Simulation summary

formula & space group & case & functional & remark & result \\
\hline
Cd2PCl & P3m1 & sheet, 3 layers & PBE+D3(BJ) & - & cleavage energy E$_{cl}$ 0.3 J/m² \\
ZrTiO$_4$ & No. 31 & (100)-oriented surface, 7.8 Å thin film & DFT-PBEsol & - & electron affinity 3.5 eV \\
marshite (CuI) & - & sulfur incorporated on the iodine sublattice ($\mathrm{S_{I}}$), 1/16 substitution & DFT-PBEsol & - & ΔE$_{sub}$ 0.0 eV \\
SiSn & No. 8 & (010)-oriented surface, 8.4 Å film with H-terminated surfaces & DFT (r2SCAN) & - & electron affinity 3.5 eV \\
Ni$_3$C & No. 167 & (10$\bar{1}$0)-oriented surface, 6.5 Å thin film & DFT (r2SCAN) & doubtful & N(E) within ~0.2 eV of E$_F$ 0.540 states/eV per atom \\
MgZn$_5$S$_3$Te$_3$ & No. 6 & neutral zinc vacancy ($\mathrm{V_{Zn}}$) (site 5 of 5), 24 atoms per supercell, pure elements as reference & DFT (r2SCAN) & doubtful & ΔE$_f$ 2.6 eV \\
PtPdSi$_2$ & No. 31 & (010)-oriented surface, 5.5 Å thin film & DFT-PBEsol & - & electron work function 5.1 eV \\
CuGaSTe & No. 160 & neutral antisite tellurium on the sulfur sublattice ($\mathrm{Te_{S}}$), supercell of 28 atoms & DFT-PBEsol & - & mean outward NN displacement Δr around the defect 0.233 Å; maximum host-atom displacement 0.252 Å \\